| Crystal | Case | Method | Remark | C_Q(⁶⁷Zn) [MHz] | Quadrupolar asymmetry parameter η_Q |
|---|---|---|---|---|---|
| amorphous InGaZnO4 with a low mass density of 4.75 g cm⁻³ | Zn atom (bonded to 4 O; to 3 O without the defect; 3.01 Å from the defect) at interstitial H (charge +1; as a hydroxyl; nearest metals In at 2.6 Å, In at 2.7 Å, Zn at 3.0 Å, Zn at 3.6 Å and Zn at 3.8 Å) | DFT-r2SCAN | such values missed their lab check; a learned potential made the glass | -45.1 | 0.29 |